r2SCAN gives ordered Mg0.5Cd0.5Te0.75Se0.25 (No. 5) a powder SHG coefficient of 20.2 pm/V, a maximum SHG coefficient d for parallel pump and harmonic polarizations of 28.0 pm/V and a Miller's delta of 0.177 pm/V.
r2SCAN predicts that ordered CuGaSe0.5S1.5 (No. 5) has an elastic constant C44 of 50.4 GPa, an elastic constant C55 of 33.1 GPa, an elastic constant C66 of 52.0 GPa, an elastic constant C15 of -13.2 GPa, an elastic constant C25 of 0.4 GPa and an elastic constant C35 of 14.6 GPa.
r2SCAN gives alpha-Zr2O(PO4)2 (C2/m) (at 600 K) a median velocity of phonons carrying heat along the best-conducting direction of 2.9 km/s and a median lifetime of phonons carrying heat along the best-conducting direction of 1.1 ps.
r2SCAN predicts that AgZn2AlSe4 (No. 121) has a frequency of the most intense Raman mode of 169 cm^-1, a Raman peak area percent (strongest line) of 41, a differential Raman cross section per unit volume of the strongest line of 390 ×10⁻⁹ per cm per sr, a total Raman efficiency S_tot of 950 ×10⁻⁹ per cm per sr and an orientationally averaged clamped-ion permittivity of 6.34.
HSE06 + spin-orbit coupling predicts that electrons in Mg2PN3 (Cmc21) has a thermoelectric power at 900 K and a carrier density of 1e+18 cm⁻³ of -588 uV/K, a thermoelectric power at 900 K and a carrier density of 1e+19 cm⁻³ of -394 uV/K, a thermoelectric power at 900 K and a carrier density of 1e+20 cm⁻³ of -231 uV/K and a thermoelectric power at 900 K and a carrier density of 1e+21 cm⁻³ of -125 uV/K.
r²SCAN+U gives CrSnMoO6 (P42nm) (at 300 K) a third-order force as a percentage of the second-order force for classical thermal displacements of 14, a percentage contribution of four-phonon processes to the scattering of heat-carrying phonons of 3 and a coherence contribution to lattice thermal conductivity in percent of 1.
r²SCAN+U and HSE06 predicts that NH4NaMnP2O7·3H2O (No. 9) (remark: signs depend on the cell's orientation) has a piezoelectric tensor component e11 of -0.10 C/m2, a piezoelectric tensor component e12 of 0.06 C/m2, a piezoelectric tensor component e13 of 0.03 C/m2, a piezoelectric tensor component e15 of 0.03 C/m2, a piezoelectric tensor component e24 of -0.05 C/m2 and a piezoelectric tensor component e26 of -0.09 C/m2.
r²SCAN+U gives Eu2VO4 (No. 12) a calculated Eg of 0.00 eV.